Co4 Rh1 Ru1 (C2/m, #12) by AM05 (remark: doubtful: it includes the strain energy of another functional's geometry) -> E_f 0.50 eV/atom
dilithium disulfide (LiS) (P6_3/mmc, #194) by HSE06 -> calculated Eg (direct) 2.305 eV, directional harmonic mean hole mass ⟨1/mh*⟩⁻¹ 0.869 m_0